Simulation summary

| Formula | System | Method | Remark | Result |
|---|---|---|---|---|
| aluminum nitride (AlN) | S-on-N substitution, in its lowest form at each charge | HSE | not checked against measurements | min eig(Pij), elastic dipole tensor, q = +1, EF − E_VBM = 0 (positive for expansion) 13.1 eV; middle eigenvalue of the elastic dipole tensor, charge state +1, EF at the valence band maximum (positive for lattice expansion) 13.1 eV; maximum eigenvalue of the elastic dipole tensor Pij for q = +1 and EF = E_VBM (positive = expansive) 21.1 eV |
| monoclinic ZrO2 | Ag-on-Zr substitution, in its lowest form at each charge | r²SCAN | the supercell may bias an open shell's anisotropy; not checked against measurements | min eig(Pij), elastic dipole tensor, q = -2, EF − E_VBM = 0 (positive for expansion) 2.5 eV; middle eigenvalue of the elastic dipole tensor, charge state -2, EF at the valence band maximum (positive for lattice expansion) 9.3 eV; maximum eigenvalue of the elastic dipole tensor Pij for q = -2 and EF = E_VBM (positive = expansive) 14.6 eV |